With HSE06, we obtain for SnGe [C2/m, #12] (pressurized to 4 GPa) a computed min. direct gap of 0.421 eV.